DFT results

In experiments on SiO2 (phase not stated), the band gap is 9.0 eV (300 K).
Q: What does evGW0 give for SiO2 (space group I-43m)?
A: The computed energy band gap is 9.91 eV.

Task: estimate the r2SCAN+D4 result for IrTe6I3 (space group R-3c).
Answer: reaction energy for loss of iodine as a solid 0.33 eV/atom

Q: What does HSE06 give for ordered Sn0.5Si0.5P (space group I-42d)?
A: The theoretical density is 4.04 g/cm^3 and the energy relative to competing phases is 196 meV per atom.

Task: estimate the r2SCAN result for NaVSe2 (space group R-3m).
Answer: total magnetic moment per atom 0.50 μB per atom

Task: estimate the PBE result for ErW2B2 (space group C2/c).
Answer: theoretical density 12.35 g/cm^3, energy relative to competing phases 320 meV per atom and DOS at the Fermi level 0.41 per eV per atom

Task: estimate the r2SCAN+rVV10 result for Li2CrSe2 (space group I-42d).
Answer: average volume per atom 21.4 Å3/atom

Q: What does r2SCAN+U give for Sr2CrOsO6 (space group P2_1/m)?
A: The average volume per atom is 11.9 Å3/atom.

Task: estimate the r2SCAN result for Ce3Co7P5 (space group I-4m2).
Answer: theoretical density 7.62 g/cm^3, energy relative to competing phases 16 meV per atom, cohesive energy per atom 5.03 eV/atom and DOS at the Fermi level 0.28 per eV per atom